DFT results

With HSE06, we obtain for a V(Ta)⁰ center (next to 4 Au, 4 Nb and 6 Ta) in tetragonal Ta₃Nb₂Au (P4/mmm) (24-atom supercell) a density of states within about 0.4 eV of the Fermi level of 0.791 states/eV per atom.
With HSE06, we obtain for monoclinic Cd₅S₂SeTe₂ (Cm) a formation energy of -0.68 eV per atom.
Calculations on a Si(Mn)⁰ center in tetragonal LaMnFeSi₂ (I4̄m2) (relative to the pure elements, supercell of 25 atoms) with PET-OMat-S (machine-learned potential) yield a formation energy of 0.60 eV.
Calculations on a Sn(S) center (site 2 of 3) in triclinic Cu₂C₃S₃ (P1̄) (site fraction 1/12) with LDA yield a density of states within about 0.4 eV of the Fermi level of 0.249 states/eV per atom.
With BEEF-vdW, we obtain for tetragonal Sc₂TiPt₉ (P4/mmm) a density of states within about 0.4 eV of the Fermi level of 0.525 states/eV per atom.
Calculations on an As(Se) center (site 2 of 2) in trigonal Ti₃S₄Se₂ (P3m1) (site fraction 1/8) with r2SCAN+D3(BJ) yield a substitution energy of 1.75 eV.
With r2SCAN, we obtain for the (111) surface of Cs2WBr6 (Fm-3m) (6.1 Å film) a work function of 4.08 eV.
Calculations on orthorhombic BaCuGa₂(001) surface (Cmcm) (d_slab = 14.2 Å) with r2SCAN+D3(BJ)-ATM yield a surface energy of 1.00 J/m².
Calculations on the (101) surface of Hf4TiZn5 (P4/mmm) (12.6 Å film) with HSE06 yield a computed band gap of 0.00 eV.
Calculations on tetragonal Mg₄NbRh₅ (P4/mmm) with rev-vdW-DF2 yield a density of states within about 0.2 eV of the Fermi level of 0.520 states/eV per atom.
With PBEsol, we obtain for tetragonal TiMoGa (I4mm) a density of states within about 0.4 eV of the Fermi level of 0.916 states/eV per atom.
Calculations on a Sb(N) center (site 1 of 6) in orthorhombic Sc₄InAlN₆ (Pmm2) (site fraction 1/24) with SevenNet-0 (machine-learned potential) yield a substitution energy of 6.37 eV.
With PBEsol, we obtain for a V(Co)⁰ center (11-fold site) in trigonal Fe₂Co₃Pt (P3̄m1) (relative to the pure elements, supercell of 36 atoms) a formation energy of 0.97 eV.
Calculations on monoclinic PbGeI₄ (C2/m) with rVV10 yield a formation energy of -0.85 eV per atom.
With rMS-RPBEl, we obtain for a N(S) center (next to 2 Nb and 1 Ta) in a sheet of HfTaNb₂S₈ (site fraction 1/24) (remark: doubtful: it includes the strain energy of another functional's geometry) a substitution energy of 0.57 eV.
Calculations on orthorhombic Cd₂SSe (Pmmn) with r2SCAN+rVV10 yield a computed band gap of 0.21 eV.
With r2SCAN+D3(BJ), we obtain for a Rb(Ba) center in monoclinic BaSbSe₂F (P2₁/c) (site fraction 1/8) a substitution energy of 4.07 eV.
Calculations on a V(Al)⁰ center (site 2 of 4) in trigonal Ga₂Al₂TeSe₃ (P3m1) (relative to the pure elements, supercell of 48 atoms) with r2SCAN+D3(BJ) yield a formation energy of 3.16 eV.
With r2SCAN+D3(BJ), we obtain for orthorhombic CaPtP(110) surface (Pmc2₁) (d_slab = 11.5 Å) a surface energy of 1.67 J/m².
Calculations on a Zr(Ba)⁰ center in monoclinic Ba₂YZrO₆ (C2/m) (30-atom supercell) with r2SCAN (remark: doubtful: the result may have an error that comes from the set-up or the analysis) yield a mean outward shift of the defect site's first shell of neighbours of -0.634 Å.
With vdW-DF, we obtain for orthorhombic Cu₄Cd₂HfSnS₈ (Amm2) a computed band gap of 0.73 eV.
Calculations on tetragonal HfTa₄Si₃(101) surface (I4/mcm) (d_slab = 11.3 Å) with PBEsol yield a work function of 4.18 eV.
Calculations on Sr2In3 (Fdd2) with HSE06 yield a density of states within about 0.2 eV of the Fermi level of 0.430 states/eV per atom.
With LDA, we obtain for a Ge(O) center (2-fold site) in monoclinic zinc molybdate (P2/c) (x_Ge = 12.5%) a net spin moment of the cell of 1.983 μB and a largest spin moment on one atom of 1.293 μB.
With HSE06, we obtain for monoclinic NbWMo₂C₂ (P2₁) a computed band gap of 0.00 eV.
Calculations on monoclinic CsBiN(110) surface (C2/m) (d_slab = 9.2 Å) with vdW-DF3-opt2 yield a work function of 2.31 eV.
With HSE06, we obtain for the (110) surface of InAlBP3 (Pmn21) (10.5 Å film) a surface energy of 0.99 J/m².
Calculations on the (010) surface of CuP4 (P21/c) (9.7 Å film) with r2SCAN yield a surface energy of 0.64 J/m².
Calculations on a Na(Si) center in alpha-quartz silica (P3₂21) (x_Na = 5.56%) with TM (remark: doubtful: the cell's symmetry or starting geometry may have kept it from a lower structure) yield a net spin moment of the cell of 3 μB and a largest spin moment on one atom of 0.550 μB.
Calculations on a Cl(O) center (site 4 of 4) in monoclinic YScNb₂O₈ (C2) (site fraction 1/16) with SOGGA11 yield a net spin moment of the cell of 1 μB and a largest spin moment on one atom of 0.586 μB.
Calculations on orthorhombic Hf₃TiV₂Si₄Ge₂ (Pmm2) with PBEsol yield a formation energy of -0.42 eV per atom.
Calculations on monoclinic Ag₂In₂GeO₆(110) surface (C2/m) (d_slab = 9.4 Å) with mBEEF yield an ionization potential of 5.09 eV.